Computed values

r2SCAN run on ZnSi4C3N2 (I-4m2, no. 119), temperature: 300, grain: 20 finished: largest eigenvalue of κ_lat (r2SCAN, phonon BTE, T = 300 K) = 121.22 W/(m·K), direction-averaged phonon thermal conductivity of the isotopically pure crystal at 300 K from the Boltzmann transport equation with r2SCAN = 106.81 W/(m·K), 4-phonon to total scattering rate ratio for heat-carrying modes (phonon BTE, r2SCAN, 300 K) = 3.3 %, phonon mean free path at 50% cumulative lattice thermal conductivity at 300 K (BTE, r2SCAN) = 206.9 nm, lattice thermal conductivity κa at 300 K from r2SCAN BTE calculations = 121.22 W/(m·K), r2SCAN lattice thermal conductivity κL in the b direction at 300 K from the phonon Boltzmann equation = 121.22 W/(m·K)
r2SCAN run on delafossite CuInO2 (R-3m) finished: largest eigenvalue of κ_lat (r2SCAN, phonon BTE, T = 300 K) = 37.10 W/(m·K)
r2SCAN+rVV10 run on NaAgIn2Se4 (P2/m, no. 10) finished: largest eigenvalue of κ_lat (r2SCAN, phonon BTE, T = 300 K) = 1.09 W/(m·K)
r2SCAN run on CuZn2AlS4 (I-4), temperature: 300 finished: largest eigenvalue of κ_lat (r2SCAN, phonon BTE, T = 300 K) = 12.27 W/(m·K), direction-averaged phonon thermal conductivity of the isotopically pure crystal at 300 K from the Boltzmann transport equation with r2SCAN = 12.20 W/(m·K), 4-phonon to total scattering rate ratio for heat-carrying modes (phonon BTE, r2SCAN, 300 K) = 13.0 %, phonon mean free path at 50% cumulative lattice thermal conductivity at 300 K (BTE, r2SCAN) = 328.0 nm, lattice thermal conductivity κa at 300 K from r2SCAN BTE calculations = 11.95 W/(m·K), r2SCAN lattice thermal conductivity κL in the b direction at 300 K from the phonon Boltzmann equation = 11.95 W/(m·K)
r2SCAN run on CuHg2GaTe4 (I-42m, no. 121), temperature: 300 (remark: without scattering by electrons) finished: largest eigenvalue of κ_lat (r2SCAN, phonon BTE, T = 300 K) = 1.75 W/(m·K), direction-averaged phonon thermal conductivity of the isotopically pure crystal at 300 K from the Boltzmann transport equation with r2SCAN = 1.55 W/(m·K), lattice thermal conductivity κa at 300 K from r2SCAN BTE calculations = 1.75 W/(m·K), r2SCAN lattice thermal conductivity κL in the b direction at 300 K from the phonon Boltzmann equation = 1.75 W/(m·K), lattice thermal conductivity along [001] at 300 K obtained by solving the BTE with r2SCAN force constants = 1.12 W/(m·K)
r2SCAN+rVV10 run on BaPdP (P21/c, no. 14) finished: largest eigenvalue of κ_lat (r2SCAN, phonon BTE, T = 300 K) = 3.25 W/(m·K)
r2SCAN run on BiScTeO6 (P-31c) finished: largest eigenvalue of κ_lat (r2SCAN, phonon BTE, T = 300 K) = 3.60 W/(m·K)
r2SCAN run on ZnAl2GeSb4 (I-42m, no. 121), temperature: 300 finished: largest eigenvalue of κ_lat (r2SCAN, phonon BTE, T = 300 K) = 26.52 W/(m·K), direction-averaged phonon thermal conductivity of the isotopically pure crystal at 300 K from the Boltzmann transport equation with r2SCAN = 27.05 W/(m·K), 4-phonon to total scattering rate ratio for heat-carrying modes (phonon BTE, r2SCAN, 300 K) = 13.5 %, phonon mean free path at 50% cumulative lattice thermal conductivity at 300 K (BTE, r2SCAN) = 814.3 nm, lattice thermal conductivity κa at 300 K from r2SCAN BTE calculations = 26.52 W/(m·K), r2SCAN lattice thermal conductivity κL in the b direction at 300 K from the phonon Boltzmann equation = 26.52 W/(m·K)
r2SCAN run on MnGeN2 (I-42d, no. 122), temperature: 300 (remark: without scattering by spins) finished: largest eigenvalue of κ_lat (r2SCAN, phonon BTE, T = 300 K) = 65.04 W/(m·K), direction-averaged phonon thermal conductivity of the isotopically pure crystal at 300 K from the Boltzmann transport equation with r2SCAN = 56.77 W/(m·K), lattice thermal conductivity κa at 300 K from r2SCAN BTE calculations = 49.25 W/(m·K), r2SCAN lattice thermal conductivity κL in the b direction at 300 K from the phonon Boltzmann equation = 49.25 W/(m·K), lattice thermal conductivity along [001] at 300 K obtained by solving the BTE with r2SCAN force constants = 65.04 W/(m·K)
r2SCAN run on Ag2CuTaTe4 (P-42m, no. 111), temperature: 300 finished: largest eigenvalue of κ_lat (r2SCAN, phonon BTE, T = 300 K) = 3.23 W/(m·K), direction-averaged phonon thermal conductivity of the isotopically pure crystal at 300 K from the Boltzmann transport equation with r2SCAN = 2.68 W/(m·K), 4-phonon to total scattering rate ratio for heat-carrying modes (phonon BTE, r2SCAN, 300 K) = 15.3 %, phonon mean free path at 50% cumulative lattice thermal conductivity at 300 K (BTE, r2SCAN) = 116.2 nm, lattice thermal conductivity κa at 300 K from r2SCAN BTE calculations = 2.39 W/(m·K), r2SCAN lattice thermal conductivity κL in the b direction at 300 K from the phonon Boltzmann equation = 2.39 W/(m·K)
r2SCAN run on In6MoO12 (R-3, no. 148) finished: largest eigenvalue of κ_lat (r2SCAN, phonon BTE, T = 300 K) = 7.27 W/(m·K)
r2SCAN run on CuAuGa2Te4 (Pc, no. 7), temperature: 300 finished: largest eigenvalue of κ_lat (r2SCAN, phonon BTE, T = 300 K) = 1.30 W/(m·K), direction-averaged phonon thermal conductivity of the isotopically pure crystal at 300 K from the Boltzmann transport equation with r2SCAN = 1.16 W/(m·K), 4-phonon to total scattering rate ratio for heat-carrying modes (phonon BTE, r2SCAN, 300 K) = 25.1 %, phonon mean free path at 50% cumulative lattice thermal conductivity at 300 K (BTE, r2SCAN) = 57.5 nm, lattice thermal conductivity κa at 300 K from r2SCAN BTE calculations = 1.30 W/(m·K), r2SCAN lattice thermal conductivity κL in the b direction at 300 K from the phonon Boltzmann equation = 1.01 W/(m·K)
r2SCAN run on ZrAuTl (F-43m, no. 216), temperature: 300 finished: largest eigenvalue of κ_lat (r2SCAN, phonon BTE, T = 300 K) = 8.94 W/(m·K), direction-averaged phonon thermal conductivity of the isotopically pure crystal at 300 K from the Boltzmann transport equation with r2SCAN = 8.97 W/(m·K), 4-phonon to total scattering rate ratio for heat-carrying modes (phonon BTE, r2SCAN, 300 K) = 7.0 %, phonon mean free path at 50% cumulative lattice thermal conductivity at 300 K (BTE, r2SCAN) = 161.6 nm, lattice thermal conductivity κa at 300 K from r2SCAN BTE calculations = 8.94 W/(m·K), r2SCAN lattice thermal conductivity κL in the b direction at 300 K from the phonon Boltzmann equation = 8.94 W/(m·K)
r2SCAN run on B2S3 (Imm2, no. 44), temperature: 300 finished: largest eigenvalue of κ_lat (r2SCAN, phonon BTE, T = 300 K) = 74.50 W/(m·K), direction-averaged phonon thermal conductivity of the isotopically pure crystal at 300 K from the Boltzmann transport equation with r2SCAN = 55.29 W/(m·K), 4-phonon to total scattering rate ratio for heat-carrying modes (phonon BTE, r2SCAN, 300 K) = 2.2 %, phonon mean free path at 50% cumulative lattice thermal conductivity at 300 K (BTE, r2SCAN) = 72.5 nm, lattice thermal conductivity κa at 300 K from r2SCAN BTE calculations = 74.50 W/(m·K), r2SCAN lattice thermal conductivity κL in the b direction at 300 K from the phonon Boltzmann equation = 44.00 W/(m·K)
r2SCAN+rVV10 run on K3InSb2 (Ibam, no. 72), temperature: 300 finished: largest eigenvalue of κ_lat (r2SCAN, phonon BTE, T = 300 K) = 0.72 W/(m·K), direction-averaged phonon thermal conductivity of the isotopically pure crystal at 300 K from the Boltzmann transport equation with r2SCAN = 0.64 W/(m·K), 4-phonon to total scattering rate ratio for heat-carrying modes (phonon BTE, r2SCAN, 300 K) = 13.0 %, phonon mean free path at 50% cumulative lattice thermal conductivity at 300 K (BTE, r2SCAN) = 9.0 nm, lattice thermal conductivity κa at 300 K from r2SCAN BTE calculations = 0.69 W/(m·K), r2SCAN lattice thermal conductivity κL in the b direction at 300 K from the phonon Boltzmann equation = 0.50 W/(m·K)
r2SCAN+rVV10 run on Cs2Cd5SnSe8 (C2/c, no. 15), temperature: 300 finished: largest eigenvalue of κ_lat (r2SCAN, phonon BTE, T = 300 K) = 0.39 W/(m·K), direction-averaged phonon thermal conductivity of the isotopically pure crystal at 300 K from the Boltzmann transport equation with r2SCAN = 0.35 W/(m·K), 4-phonon to total scattering rate ratio for heat-carrying modes (phonon BTE, r2SCAN, 300 K) = 27.7 %, phonon mean free path at 50% cumulative lattice thermal conductivity at 300 K (BTE, r2SCAN) = 4.6 nm, lattice thermal conductivity κa at 300 K from r2SCAN BTE calculations = 0.38 W/(m·K), r2SCAN lattice thermal conductivity κL in the b direction at 300 K from the phonon Boltzmann equation = 0.39 W/(m·K)
r2SCAN run on MoBe4C3 (P63/mmc, no. 194), temperature: 300 finished: largest eigenvalue of κ_lat (r2SCAN, phonon BTE, T = 300 K) = 62.64 W/(m·K), direction-averaged phonon thermal conductivity of the isotopically pure crystal at 300 K from the Boltzmann transport equation with r2SCAN = 55.12 W/(m·K), 4-phonon to total scattering rate ratio for heat-carrying modes (phonon BTE, r2SCAN, 300 K) = 2.0 %, phonon mean free path at 50% cumulative lattice thermal conductivity at 300 K (BTE, r2SCAN) = 102.6 nm, lattice thermal conductivity κa at 300 K from r2SCAN BTE calculations = 62.64 W/(m·K), r2SCAN lattice thermal conductivity κL in the b direction at 300 K from the phonon Boltzmann equation = 62.64 W/(m·K)
r2SCAN run on Be4GeSiSe4 (R3m, no. 160), temperature: 300 finished: largest eigenvalue of κ_lat (r2SCAN, phonon BTE, T = 300 K) = 56.11 W/(m·K), direction-averaged phonon thermal conductivity of the isotopically pure crystal at 300 K from the Boltzmann transport equation with r2SCAN = 70.69 W/(m·K), 4-phonon to total scattering rate ratio for heat-carrying modes (phonon BTE, r2SCAN, 300 K) = 6.4 %, phonon mean free path at 50% cumulative lattice thermal conductivity at 300 K (BTE, r2SCAN) = 115.2 nm, lattice thermal conductivity κa at 300 K from r2SCAN BTE calculations = 56.11 W/(m·K), r2SCAN lattice thermal conductivity κL in the b direction at 300 K from the phonon Boltzmann equation = 56.11 W/(m·K)
r2SCAN run on zircon-type ThGeO4, temperature: 300 finished: largest eigenvalue of κ_lat (r2SCAN, phonon BTE, T = 300 K) = 12.18 W/(m·K), direction-averaged phonon thermal conductivity of the isotopically pure crystal at 300 K from the Boltzmann transport equation with r2SCAN = 11.21 W/(m·K), 4-phonon to total scattering rate ratio for heat-carrying modes (phonon BTE, r2SCAN, 300 K) = 4.2 %, phonon mean free path at 50% cumulative lattice thermal conductivity at 300 K (BTE, r2SCAN) = 55.9 nm, lattice thermal conductivity κa at 300 K from r2SCAN BTE calculations = 10.67 W/(m·K), r2SCAN lattice thermal conductivity κL in the b direction at 300 K from the phonon Boltzmann equation = 10.67 W/(m·K)
r2SCAN+rVV10 run on Cu6As4S9 (P21, no. 4), temperature: 300 finished: largest eigenvalue of κ_lat (r2SCAN, phonon BTE, T = 300 K) = 3.20 W/(m·K), direction-averaged phonon thermal conductivity of the isotopically pure crystal at 300 K from the Boltzmann transport equation with r2SCAN = 3.05 W/(m·K), 4-phonon to total scattering rate ratio for heat-carrying modes (phonon BTE, r2SCAN, 300 K) = 11.1 %, phonon mean free path at 50% cumulative lattice thermal conductivity at 300 K (BTE, r2SCAN) = 84.0 nm, lattice thermal conductivity κa at 300 K from r2SCAN BTE calculations = 3.14 W/(m·K), r2SCAN lattice thermal conductivity κL in the b direction at 300 K from the phonon Boltzmann equation = 3.13 W/(m·K)
r2SCAN run on Nd2Ti2O7 (P21, no. 4), temperature: 300 finished: largest eigenvalue of κ_lat (r2SCAN, phonon BTE, T = 300 K) = 3.67 W/(m·K), direction-averaged phonon thermal conductivity of the isotopically pure crystal at 300 K from the Boltzmann transport equation with r2SCAN = 2.94 W/(m·K), 4-phonon to total scattering rate ratio for heat-carrying modes (phonon BTE, r2SCAN, 300 K) = 6.0 %, phonon mean free path at 50% cumulative lattice thermal conductivity at 300 K (BTE, r2SCAN) = 40.6 nm, lattice thermal conductivity κa at 300 K from r2SCAN BTE calculations = 3.67 W/(m·K), r2SCAN lattice thermal conductivity κL in the b direction at 300 K from the phonon Boltzmann equation = 3.18 W/(m·K)
r2SCAN run on pyrochlore Y2Ge2O7 (Fd-3m), temperature: 300 finished: largest eigenvalue of κ_lat (r2SCAN, phonon BTE, T = 300 K) = 7.69 W/(m·K), direction-averaged phonon thermal conductivity of the isotopically pure crystal at 300 K from the Boltzmann transport equation with r2SCAN = 7.74 W/(m·K), 4-phonon to total scattering rate ratio for heat-carrying modes (phonon BTE, r2SCAN, 300 K) = 5.9 %, phonon mean free path at 50% cumulative lattice thermal conductivity at 300 K (BTE, r2SCAN) = 47.1 nm, lattice thermal conductivity κa at 300 K from r2SCAN BTE calculations = 7.69 W/(m·K), r2SCAN lattice thermal conductivity κL in the b direction at 300 K from the phonon Boltzmann equation = 7.69 W/(m·K)
r2SCAN run on ZnPtO2 (P-4m2), temperature: 300 (remark: without scattering by electrons) finished: largest eigenvalue of κ_lat (r2SCAN, phonon BTE, T = 300 K) = 36.65 W/(m·K), direction-averaged phonon thermal conductivity of the isotopically pure crystal at 300 K from the Boltzmann transport equation with r2SCAN = 30.55 W/(m·K), lattice thermal conductivity κa at 300 K from r2SCAN BTE calculations = 36.65 W/(m·K), r2SCAN lattice thermal conductivity κL in the b direction at 300 K from the phonon Boltzmann equation = 36.65 W/(m·K), lattice thermal conductivity along [001] at 300 K obtained by solving the BTE with r2SCAN force constants = 14.27 W/(m·K)
r2SCAN run on BeCdSn2P4 (I-4, no. 82) finished: largest eigenvalue of κ_lat (r2SCAN, phonon BTE, T = 300 K) = 18.53 W/(m·K)
r2SCAN run on RbB2AsO6 (I-42d, no. 122) finished: largest eigenvalue of κ_lat (r2SCAN, phonon BTE, T = 300 K) = 1.91 W/(m·K)
r2SCAN run on Y2Si7O2 (R-3m), temperature: 300 finished: largest eigenvalue of κ_lat (r2SCAN, phonon BTE, T = 300 K) = 20.25 W/(m·K), direction-averaged phonon thermal conductivity of the isotopically pure crystal at 300 K from the Boltzmann transport equation with r2SCAN = 15.54 W/(m·K), 4-phonon to total scattering rate ratio for heat-carrying modes (phonon BTE, r2SCAN, 300 K) = 5.9 %, phonon mean free path at 50% cumulative lattice thermal conductivity at 300 K (BTE, r2SCAN) = 30.1 nm, lattice thermal conductivity κa at 300 K from r2SCAN BTE calculations = 20.25 W/(m·K), r2SCAN lattice thermal conductivity κL in the b direction at 300 K from the phonon Boltzmann equation = 20.25 W/(m·K)
r2SCAN run on BaGe2As2 (P42mc), temperature: 300 finished: largest eigenvalue of κ_lat (r2SCAN, phonon BTE, T = 300 K) = 1.49 W/(m·K), direction-averaged phonon thermal conductivity of the isotopically pure crystal at 300 K from the Boltzmann transport equation with r2SCAN = 1.50 W/(m·K), 4-phonon to total scattering rate ratio for heat-carrying modes (phonon BTE, r2SCAN, 300 K) = 7.5 %, phonon mean free path at 50% cumulative lattice thermal conductivity at 300 K (BTE, r2SCAN) = 48.0 nm, lattice thermal conductivity κa at 300 K from r2SCAN BTE calculations = 1.49 W/(m·K), r2SCAN lattice thermal conductivity κL in the b direction at 300 K from the phonon Boltzmann equation = 1.49 W/(m·K)
r2SCAN run on AgInGeTe4 (I-4, no. 82), temperature: 300 finished: largest eigenvalue of κ_lat (r2SCAN, phonon BTE, T = 300 K) = 2.22 W/(m·K), direction-averaged phonon thermal conductivity of the isotopically pure crystal at 300 K from the Boltzmann transport equation with r2SCAN = 1.84 W/(m·K), 4-phonon to total scattering rate ratio for heat-carrying modes (phonon BTE, r2SCAN, 300 K) = 17.1 %, phonon mean free path at 50% cumulative lattice thermal conductivity at 300 K (BTE, r2SCAN) = 62.7 nm, lattice thermal conductivity κa at 300 K from r2SCAN BTE calculations = 1.63 W/(m·K), r2SCAN lattice thermal conductivity κL in the b direction at 300 K from the phonon Boltzmann equation = 1.63 W/(m·K)
r2SCAN run on CuGaAl4Se8 (P-42m, no. 111) finished: largest eigenvalue of κ_lat (r2SCAN, phonon BTE, T = 300 K) = 7.03 W/(m·K)
r2SCAN run on CaAlTiN3 (P21, no. 4) finished: largest eigenvalue of κ_lat (r2SCAN, phonon BTE, T = 300 K) = 18.36 W/(m·K)
r2SCAN run on ordered Hf0.5Zr0.5O2 (I-4m2, no. 119), temperature: 300 finished: largest eigenvalue of κ_lat (r2SCAN, phonon BTE, T = 300 K) = 13.75 W/(m·K), direction-averaged phonon thermal conductivity of the isotopically pure crystal at 300 K from the Boltzmann transport equation with r2SCAN = 10.76 W/(m·K), 4-phonon to total scattering rate ratio for heat-carrying modes (phonon BTE, r2SCAN, 300 K) = 10.8 %, phonon mean free path at 50% cumulative lattice thermal conductivity at 300 K (BTE, r2SCAN) = 35.1 nm, lattice thermal conductivity κa at 300 K from r2SCAN BTE calculations = 13.75 W/(m·K), r2SCAN lattice thermal conductivity κL in the b direction at 300 K from the phonon Boltzmann equation = 13.75 W/(m·K)
r2SCAN+rVV10 run on ZnIn2GeN4 (I-4, no. 82), temperature: 300, grain: 20 finished: largest eigenvalue of κ_lat (r2SCAN, phonon BTE, T = 300 K) = 42.29 W/(m·K), direction-averaged phonon thermal conductivity of the isotopically pure crystal at 300 K from the Boltzmann transport equation with r2SCAN = 43.09 W/(m·K), 4-phonon to total scattering rate ratio for heat-carrying modes (phonon BTE, r2SCAN, 300 K) = 4.2 %, phonon mean free path at 50% cumulative lattice thermal conductivity at 300 K (BTE, r2SCAN) = 240.1 nm, lattice thermal conductivity κa at 300 K from r2SCAN BTE calculations = 42.29 W/(m·K), r2SCAN lattice thermal conductivity κL in the b direction at 300 K from the phonon Boltzmann equation = 42.29 W/(m·K)